DFT results

Calculations on a surface Ti atom (bonded to 8 Si, and to S of the adsorbate; 0.1 Å below the adsorbate-free surface's top heavy atom) beside reacted SF4 (split into S (on Si and Ti), 3 × F (on Ti) and F (on Si and Ti)) on bare, unpassivated (001) surface of the C54 polymorph of TiSi<sub>2</sub> (θ = 0.64 nm⁻²) with r2SCAN+rVV10 (remark: the thin slab distorts; the surface is metastable, as it has a lower form; other products may be lower) yield a shortest Ti-Si bond distance of 2.53 angstrom, a length of the longest titanium–silicon bond of 3.05 angstrom and a d(Ti–S_ads) of 2.50 angstrom.